DFT results

Task: estimate the RPBE//r2SCAN+rVV10 result for the reaction O-InEt2* + O3 → O-InEt(OOOEt)* (oxidant's insertion; following O-H* + InEt3 → O-InEt2* + C2H6; the grafted In is bonded to one O and one OH of the surface) on low-cristobalite SiO$_{2}$(101) with 4.9 single silanol groups per square nanometre (slab model with a 1.63 nm² lateral cell) (remark: not checked against measurements; an electron probably moves on adsorption; the surface has already gained unpaired spins).
Answer: adsorption energy before reaction (negative if bound) -0.41 eV